r²SCAN+D3(BJ) gives P substituting for S (site 3 of 3) in Ti2Pt2S3Se5 (space group Pm) (1 in 6) a density of states within about 0.4 eV of the Fermi level of 0.299 states/eV per atom.
HSE06 hybrid DFT predicts that the H_i (q = 0) defect in TiTaAl4 (space group #63) (36-atom host supercell) has a density of states within about 0.4 eV of the Fermi level of 0.343 states/eV per atom.
r2SCAN meta-GGA predicts that a neutral Co vacancy in LaCoGeN (space group P4/nmm) (32-atom cell) has a density of states within about 0.4 eV of the Fermi level of 0.469 states/eV per atom.
HSE06 hybrid DFT predicts that the O_i (q = 0) defect in MgLa2Y (space group #119) (36-atom host supercell) has a density of states within about 0.4 eV of the Fermi level of 1.043 states/eV per atom.
DFT (PBEsol) predicts that a neutral N interstitial in Ti6CSb2 (space group P-62m) (27-atom cell) has a density of states within about 0.4 eV of the Fermi level of 0.773 states/eV per atom.
DFT (PBEsol) gives GaB2 (space group P6/mmm) a density of states within about 0.4 eV of the Fermi level of 0.167 states/eV per atom.
HSE06 hybrid DFT gives Ti6Al2N (space group P-3m1) a density of states within about 0.4 eV of the Fermi level of 0.623 states/eV per atom.
r2SCAN meta-GGA gives Ca2Pd3AuGa4 (space group #115) a density of states within about 0.4 eV of the Fermi level of 0.493 states/eV per atom.
r²SCAN+SOC gives Hf4GeC2P (space group #187) a density of states within about 0.4 eV of the Fermi level of 0.299 states/eV per atom.
DFT (PBEsol) predicts that Mo2As3 (space group C2/m) has a density of states within about 0.4 eV of the Fermi level of 0.437 states/eV per atom.
r²SCAN+rVV10 gives the Vac_V (q = 0) defect (site 2 of 2) in monoclinic V6C5 (space group #12) (33-atom host supercell) a density of states within about 0.4 eV of the Fermi level of 0.422 states/eV per atom.
r²SCAN-L predicts that Ba2Au3Sn4As (space group #115) has a density of states within about 0.4 eV of the Fermi level of 0.405 states/eV per atom.
DFT-LDA gives the C_Ga (q = 0) defect (next to 6 Ga and 6 Mo) in VMo3Ga2C2 (space group #156) (32-atom host supercell) a density of states within about 0.4 eV of the Fermi level of 0.580 states/eV per atom.
r2SCAN meta-GGA gives the Si_Al defect (next to 8 Al and 4 Rh) in Rh2Al5 (space group #194) (1/20 substitution) a density of states within about 0.4 eV of the Fermi level of 0.210 states/eV per atom.
r2SCAN meta-GGA gives Nb a density of states within about 0.4 eV of the Fermi level of 1.418 states/eV per atom.
DFT (PBEsol) predicts that the Zn_Al defect (site 1 of 2) in ordered RhIn0.2Al0.8 (space group #123) (1/16 substitution) has a density of states within about 0.4 eV of the Fermi level of 0.254 states/eV per atom.